First-principles data

Task: estimate the r²SCAN+rVV10 result for ferroelectric orthorhombic (Pca2_1) Hf<sub>0.5</sub>Zr<sub>0.5</sub>O<sub>2</sub>(111) sandwiched between short-circuited Pt(111) electrodes (6 cation planes thick, ordered alloy, fcc Pt strained to fit the film, abrupt single-domain model, polarization counted from cubic fluorite, with 1/2 N added for each outermost cation at its top interface, polarized toward the top interface, at the interface that the polarization points toward) (remark: not checked against measurements; an electrode reconstructed).
Answer: areal density of contacts between hafnium in the film and platinum in the electrode 4.4 per nm², d<sub>min</sub>(Hf_film–Pt_electrode) 3.46 Å, ⟨d⟩ of Hf(film)–Pt(electrode) contacts 3.53 Å, areal density of contacts between zirconium in the film and platinum in the electrode 8.8 per nm², d<sub>min</sub>(Zr_film–Pt_electrode) 3.53 Å and ⟨d⟩ of Zr(film)–Pt(electrode) contacts 3.60 Å